{"compound": "Br3 Te1 U1", "space_group": "P2/c, #13", "method": "r²SCAN+rVV10", "U magnetic moment [Bohr magnetons]": 2.02, "Te magnetic moment [Bohr magnetons]": -0.09}
{"compound": "PdAu3Al2", "space_group": "C2/m", "method": "DFT (r2SCAN)", "heat of formation [eV atom⁻¹]": -0.40}
{"compound": "stage-1 RbC8", "method": "DFT (r2SCAN)", "C-2p N(EF) per eV per C atom": 0.17}
{"compound": "Li2CdZnF6", "space_group": "R3", "method": "r²SCAN + SOC", "SOC-corrected r2SCAN band gap [eV]": 4.66}
{"compound": "Br1 O2 Ta1", "space_group": "Cmcm, #63", "method": "r²SCAN+rVV10", "hole effective mass along the a axis [m₀]": 0.96, "hole mass along the b-axis [m₀]": 3.0, "effective mass of holes in the c direction [m₀]": 7.8}
{"compound": "La4 Mg3 Pd1", "space_group": "P4/mmm, #123", "method": "DFT (r2SCAN)", "theoretical density [g/cc]": 5.15}
{"compound": "orthorhombic perovskite TbFeO3", "method": "r²SCAN+U shifted to the HSE06 gap", "refractive index na at 589 nm": 2.29, "refractive index at 589 nm for light polarized along b": 2.24, "index of refraction along c at a wavelength of 589 nm": 2.27}
{"compound": "Ca1 Ni1 P2 Rh1", "space_group": "I4/mmm, #139", "method": "DFT (r2SCAN)", "mean Bader charge on calcium atoms [e]": 1.41, "mean Bader charge on nickel atoms [e]": -0.08, "mean Bader charge on rhodium atoms [e]": -0.25, "mean Bader charge on phosphorus atoms [e]": -0.54}